Within DFT (PBEsol), AsB₄N₃ (space group P4̄3m) is found to have a density of 4.329 g/cm³, a mean distance to the nearest neighbour of 1.687 Å, a lattice constant a of 3.946 Å, a mean distance from N to its 4 nearest neighbours of 1.660 Å and a mean distance from As to its 4 nearest neighbours of 1.876 Å.